{"compound": "CrV₄CN₄", "space_group": "Amm2", "method": "r2SCAN meta-GGA", "net magnetic moment μ [Bohr magnetons per atom]": 0.00}
{"compound": "CsNbCl₆", "space_group": "R3̄", "method": "r²SCAN+rVV10", "net magnetic moment μ [Bohr magnetons per atom]": 0.00}
{"compound": "InTaSe₂", "space_group": "R3̄m", "method": "DFT (PBE)", "net magnetic moment μ [Bohr magnetons per atom]": 0.00}
{"compound": "LiCu₃O₂", "space_group": "R3̄m", "method": "HSE06 hybrid DFT", "net magnetic moment μ [Bohr magnetons per atom]": 0.00}
{"compound": "Ge3Ir2Te3", "space_group": "R-3", "method": "r²SCAN+rVV10", "net magnetic moment μ [Bohr magnetons per atom]": 0.00}
{"compound": "ZrV₂O₆Br₂", "space_group": "P3̄m1", "method": "r2SCAN meta-GGA", "net magnetic moment μ [Bohr magnetons per atom]": 0.00}
{"compound": "LaBi₂TaO₇", "space_group": "Imma", "method": "r2SCAN meta-GGA", "net magnetic moment μ [Bohr magnetons per atom]": 0.00}
{"compound": "Na₃TaS₄", "space_group": "P4̄2₁c", "method": "r²SCAN+rVV10", "net magnetic moment μ [Bohr magnetons per atom]": 0.00}